Simulation summary

compound	space group	system	method	remark	result
α-quartz SiO2	P3221	(O_i–Sn_Si) defect complex, charge +1, spin 1/2, about C1 symmetry, nucleus: O with 1 O at 1.32 Å and 1 Sn at 2.20 Å, part of the defect and with the most spin	hybrid DFT (HSE06)	-	isotropic ¹⁷O hyperfine constant A_iso -47.8 MHz; uniaxial hyperfine constant b of the oxygen-17 nucleus (A∥ = a + 2b) -101 MHz; ¹⁷O quadrupole coupling constant 15.0 MHz; η_Q 0.84; ∫(ρ↑ − ρ↓) dV over the atom's Voronoi cell 0.578 electrons; spin-up minus spin-down s occupation in the atom's PAW sphere 0.010 electrons
monoclinic HfO2	P21/c	B_i defect, charge +2, spin 1/2, about C1 symmetry, nucleus: O with 1 B at 1.44 Å and 3 Hf at 2.20 to 2.31 Å, 1.44 Å from the atom with the most spin	hybrid DFT (HSE06)	this charge is never the stable one	isotropic ¹⁷O hyperfine constant A_iso -17.8 MHz; uniaxial hyperfine constant b of the oxygen-17 nucleus (A∥ = a + 2b) -6.21 MHz; ∫(ρ↑ − ρ↓) dV over the atom's Voronoi cell 0.040 electrons; spin-up minus spin-down s occupation in the atom's PAW sphere 0.002 electrons; p-orbital spin population in the atom's PAW sphere 0.022 electrons
sapphire (Al2O3)	-	Cu_i defect, charge 0, spin 1/2, about C1 symmetry, nucleus: O with 3 Al at 1.80 to 1.89 Å and 1 Cu at 2.03 Å, 2.45 Å from the atom with the most spin	hybrid DFT (HSE06)	this charge is never the stable one	isotropic ¹⁷O hyperfine constant A_iso -196 MHz; uniaxial hyperfine constant b of the oxygen-17 nucleus (A∥ = a + 2b) -18.6 MHz; ∫(ρ↑ − ρ↓) dV over the atom's Voronoi cell 0.127 electrons; spin-up minus spin-down s occupation in the atom's PAW sphere 0.021 electrons; p-orbital spin population in the atom's PAW sphere 0.085 electrons